Computed values

compound  symmetry  system  functional  remark  result
L21 VRu$_2$Si  -  at 10 GPa  r2SCAN-L  not the ground state  magnetic moment per atom 0.2 μ_B/atom
KCo2P2  I4/mmm  -  r2SCAN+rVV10  -  mean atomic volume 17 Å³ per atom
Cs$_2$CaThSe$_4$  P2/m, #10  -  DFT (r2SCAN)  -  mean interatomic distance between cesium and its 6 nearest neighbouring atoms 3.633 Å
Cd2ZnSeTe2  Imm2  -  HISS+SOC  -  calculated bandgap 1.6 eV
CaZrBi$_2$  R-3m, #166  -1.2% uniaxial strain along [1-100]  DFT (r2SCAN)  -  mean atomic volume 30 Å³ per atom
Ta4CN  P-3m1  -  DFT (PBEsol)  -  mean atomic volume 13 Å³ per atom
In$_2$Au$_4$SbBi  Fmmm, #69  -  DFT (r2SCAN)  -  E$_{form}$ -0.1 eV/atom
PbGe  Pmm2, #25  -  DFT (r2SCAN)  without LO-TO splitting  highest optical phonon frequency at Γ 216 1/cm
Cs$_3$AgTe  P6$_3$/m, #176  -  DFT (LDA)  -  mean atomic volume 44 Å³ per atom
Sn$_2$Si$_8$GeC  Cm, #8  -  DFT (PBEsol)  -  E$_{form}$ 0.2 eV/atom
GaAlS$_2$Se  Cm, #8  -  SG4  -  lowest optical phonon frequency at Γ (imaginary shown as negative) 80.90 1/cm; average ε$_∞$ 6.125; direction-averaged n(0) 2.475
CaZrCo$_2$  P4/mmm, #123  -  DFT (r2SCAN)  -  mean atomic volume 18 Å³ per atom
Pb2Zn2S3Se  P3m1  -  ωB97X  -  mean atomic volume 28 Å³ per atom
ordered Sn$_{0.5}$Ge$_{0.5}$S$_2$  I-4, #82  +3% biaxial strain in the (100) plane  DFT (r2SCAN)  -  lowest optical phonon frequency at Γ (imaginary shown as negative) 78.07 1/cm
Y$_3$AuZn$_2$  P-3m1, #164  -  PET-OMAD-S (machine-learned potential)  without LO-TO splitting  highest optical phonon frequency at Γ 158 1/cm
MgScInGa  Pmmm, #47  -  hybrid DFT (HSE06)  -  lowest optical phonon frequency at Γ (imaginary shown as negative) 111.2 1/cm
Cs3KH3Br  Pmmm  -  DFT (r2SCAN)  -  E$_{form}$ -0.7 eV/atom
CdGaSbSe  R3m, #160  -  PET-OMat-S (machine-learned potential)  -  E$_{form}$ -0.4 eV/atom
Rb$_3$HCl$_2$  P-3m1, #164  -  DSH  -  calculated smallest valence-to-conduction band gap at the same k-point 7.089 eV
Mn$_2$VO$_4$  C2/m, #12  -  rMS-RPBEl  not the ground state; doubtful: it includes the strain energy of another functional's geometry  E$_{form}$ -1.8 eV/atom
Ca$_2$AuMg  P4/mmm, #123  -  DFT (PBEsol)  -  mean atomic volume 25 Å³ per atom
alpha-TiCu$_4$  -  -  PET-OMat-S (machine-learned potential)  -  mean atomic volume 13 Å³ per atom
Cd5S3Se2  R-3m  -  hybrid DFT (HSE06)  doubtful  calculated smallest valence-to-conduction band gap at the same k-point 1.071 eV
Ti4MoIr3  I4/mmm  -  BLYP  -  D(E) averaged from about 0.2 eV below to about 0.2 eV above E$_F$ 0.604 states/eV per atom